Computed values

- ordered ZnTe₀.₅Se₀.₅ (space group I-42d): r2SCAN and r2SCAN+rVV10 (remark: signs depend on the cell's orientation) Pockels coefficient (r63) 2.90 pm/V, Pockels coefficient (r41) 2.89 pm/V
- Sr₂Al₂GeO₇ (space group P2₁): DFT-r2SCAN static dielectric constant 8.0